DFT results

Within r2SCAN on HSE06 geometries, Ir on Zr's site in monoclinic ZrO2 in P21/c (charge -2, spin 1/2, about C1 symmetry, nucleus: Zr with 7 O at 2.06 to 2.29 Å and 1 Ir at 2.83 Å, 2.83 Å from the atom with the most spin) (remark: hardly checked against measurements for such a metal; this charge is never the stable one; the isotropic part lacks core polarization; in a test radical the isotropic part was over 25% off the all-electron value) is found to have an axial ⁹¹Zr hyperfine coupling b (A∥ = a + 2b) of 0.43 MHz. Within DFT-r2SCAN, N diffusion in fcc Cu along the Σ3 (111) symmetric tilt grain boundary with tilt axis [1-10] (remark: this method missed its lab check) is found to have an activation energy including any defect formation (along [1-10]) of 1.08 eV, an activation energy including any defect formation (along [11-2]) of 1.08 eV, an activation energy in the easiest direction minus the bulk's of 0.00 eV and an activation energy in the easiest direction minus the bulk's, plus the segregation energy of -0.09 eV. The band of the bend of NH bonded to N and Ru (mixed with the twist of NH2 bonded to N and Ru; the higher in wavenumber of 2 such; one mode per cell) at the reacting site after the step O-Ru(EtCp)* + N2H4 → O-Ru(NHNH2)* + EtCpH (earlier: Ru(EtCp)(dmpd) binds at O-H and loses dmpd as Hdmpd; dmpd = 2,4-dimethylpentadienyl) on α-cristobalite SiO2(101) slab bearing 4.9 single silanols (≡Si-OH) per square nanometer of surface (A_cell = 1.6 nm²) was studied in rev-vdW-DF2 (remark: not checked against measurements; the product may have lower forms), where its infrared intensity (per cell, field normal to the surface) equals 6.6 km/mol. The reaction O-H* + O-InMe2* → (O)2InMe* + CH4 (later ligand exchange; following O-H* + InMe3 → O-InMe2* + CH4; the grafted In is bonded to two O of the surface) on hydroxylated HfO2(001) of the monoclinic phase, with 7.6 bridging OH groups per nm² (lateral cell size 1.06 nm²) was studied in r2SCAN+rVV10 (remark: this method missed its lab check on barriers), where its activation barrier equals 1.15 eV and its reverse barrier (from the adsorbed products) equals 1.41 eV. gaseous Zr(NMe2)3(OSiH3)⁻ (doublet, anion of: tris(dimethylamido)(siloxo)zirconium) was studied in ωB97X-D3(BJ) (remark: the ion is at best metastable), where its Hirshfeld spin population on the siloxo ligand equals 0.04. The etch step PF3(g) → F (on 1 Ge) + PF2 (on 1 Ge) (PF3 breaking its P-F bond) on bare Ge(111), with adatoms and rest atoms (2×2) (1.66 nm² cell) was studied in r2SCAN+rVV10, where its change in the cell's outward dipole (at the transition state, from the surface before the step) equals 0.01 e Å, its Hirshfeld charge of the reacting P atom (at the transition state) equals 0.39 e, its Hirshfeld charge of the reacting F atom (at the transition state) equals -0.15 e and its change in the cell's outward dipole (with the products adsorbed, from the surface before the step) equals -0.18 e Å. The reaction Sc(OiPr)* + F* + iPrOH(g) → Sc(OiPr)2* + HF(g) at a top Sc atom (originally bonded to 5 F) on ScF3(100) at its fivefold site (A = 1.62 nm² per surface cell) was studied in RPBE//r2SCAN+rVV10 (remark: not checked against measurements; a state may be metastable; includes a rearrangement of the surface), where its reaction energy of the ligand's uptake equals 1.26 eV. The ligand transfer F* + SiHCl(CH3)2 → Cl* + SiHF(CH3)2, which hands Cl to a top Al atom (originally bonded to 5 F) on α-AlF3(11-20) (A = 1.39 nm² per surface cell) was studied in RPBE//r2SCAN+rVV10 (remark: not checked against measurements), where its energy of the most strongly bound state found (relative to the separated reactants) equals -0.52 eV. Within DFT-r2SCAN, decohesion at a (10-10) layer of oxygen atoms substituting for nitrogen in TaN in P-6m2 (WC structure type, 2.95 O/nm² = 1 per 4 primitive 2D cells, no net cell charge, interplanar spacing at the cut 1.70 Å, terminations N and Ta on the two faces) (remark: not checked against measurements; r2SCAN probably overstates the clean faces' magnetism; the clean faces are a reconstruction, which may need heat to form) is found to have a change in the relaxed work of separation per O atom (its segregation energy from the crystal to the new surface, negative if it embrittles) of -2.54 eV, a relative change in the relaxed work of separation (from the pure crystal's) of -28.8 % and a relaxed work of separation (both faces together) of 2.97 J/m². A Hf-on-Si substitution adjacent to a vacancy on the N sublattice in β-Si3N4 (lowest-energy structure taken separately for each charge) was studied in DFT-HSE06 (remark: not checked against measurements), where its relaxation volume (charge 0) equals 6.5 Å³. Within HISS, a Si-on-Hf antisite in HfSiO4 in I41/amd (spin state with total moment 1 μB for defect charge +1 and 0 μB for defect charge 0) (remark: the same atoms are lower as another defect; this method missed its lab check) is found to have a transition level above valence band (+1/0) of 1.17 eV and a transition level below conduction band (+1/0) of 7.04 eV. The recoil ejection of MoBr2 from the surface of clean Mo(110) + 7.2 Br/nm² (MoBr2 incl. shared ligands, outward surface-normal recoil of 9.642 eV (one trajectory), 10 Mo-Mo and 4 Br-Mo surface bonds, Mo 2.08 Å below the top atom, 0.84 nm² cell, 0 K) was studied in r2SCAN molecular dynamics, where its rise of the MoBr2 (at 21.74 fs) equals 0.570 Å, its rise of the MoBr2 (at 43.38 fs) equals 1.07 Å, its rise of the MoBr2 (at 67.98 fs) equals 1.57 Å, its rise of the MoBr2 (at 95.99 fs) equals 2.04 Å, its rise of the MoBr2 (at 130.53 fs) equals 2.52 Å and its rise of the MoBr2 (at 178.53 fs) equals 3.02 Å.